compound; space group; case; theory; remark; substitution energy [eV]
Fe3MnN4; I-42m, #121; copper substitutional on manganese (Cu_Mn), substituted fraction x = 1/4; DFT-r2SCAN; -; 1.3
Heusler MnCo2Si; Fm-3m; Li substituting for Co, 1 in 16; MACE-MPA-0 (machine-learned potential); -; 0.8
Sb4Te3; R-3m; Zr substituting for Sb (6-fold site), 1 in 16; rev-vdW-DF2; doubtful: it includes the strain energy of another functional's geometry; -1.3
ilmenite SnCdO3; -; carbon substitutional on oxygen (C_O), substituted fraction x = 1/24; OFR2; doubtful: it includes the strain energy of another functional's geometry; 7.2
Ca2CoC2N2; Ibam; Ga substituting for Co, 1 in 4; mBEEF; doubtful: it includes the strain energy of another functional's geometry; 2.5
InKBr3; P-3, #147; thallium substitutional on indium (Tl_In) (site 2 of 2), substituted fraction x = 1/8; DFT (LDA); doubtful: it includes the strain energy of another functional's geometry; 0.8
orthorhombic ZrPbO3; -; tin substitutional on lead (Sn_Pb) (8-fold site), substituted fraction x = 1/8; DFT (LDA); doubtful: it includes the strain energy of another functional's geometry; 0.2
Sr2CoGe2O7; P-421m; Sb substituting for Co, 1 in 4; SOGGA; doubtful: it includes the strain energy of another functional's geometry; 0.4